Simulation summary

| crystal | symmetry | system | functional | result |
|---|---|---|---|---|
| AgInPb2 | P-6m2 | - | SCAN | density of states within about 0.2 eV of the Fermi level 0.401 states/eV per atom |
| MoReS2Te2 | P-6m2 | - | r2SCAN+rVV10 | density of states within about 0.2 eV of the Fermi level 0.309 states/eV per atom |
| rammelsbergite (NiAs2) | Pnnm | +0.8% biaxial strain in the (001) plane | r2SCAN+rVV10 | density of states within about 0.2 eV of the Fermi level 0.365 states/eV per atom |
| CrFeAs2 | P-3m1 | under biaxial strain of +0.5% in the (0001) plane | PBE | density of states within about 0.2 eV of the Fermi level 0.653 states/eV per atom; mean Fermi velocity 3.412 10⁵ m/s; spin polarisation near the Fermi level 42.81 %; largest spin moment on one atom 2.394 μB; energy relative to the unstrained cell 0.474 meV/atom; mean in-plane stress, positive in tension 1.140 GPa |
| CuPO2 | P4mm | - | PBEsol | density of states within about 0.2 eV of the Fermi level 0.261 states/eV per atom; mean Fermi velocity 6.155 10⁵ m/s |
| LaRh2As2 | P4/nmm | under biaxial strain of +0.75% in the (001) plane | r2SCAN | density of states within about 0.2 eV of the Fermi level 0.676 states/eV per atom; energy relative to the unstrained cell 1.125 meV/atom; mean in-plane stress, positive in tension 1.227 GPa |
| VW4N5 | P-6m2 | under biaxial strain of -0.75% in the (0001) plane | PBE | density of states within about 0.2 eV of the Fermi level 0.458 states/eV per atom; energy relative to the unstrained cell 2.385 meV/atom; mean in-plane stress, positive in tension -5.050 GPa |
| InGe | I-4m2 | in the PbGe lattice | PBEsol | density of states within about 0.2 eV of the Fermi level 0.576 states/eV per atom; mean Fermi velocity 9.325 10⁵ m/s |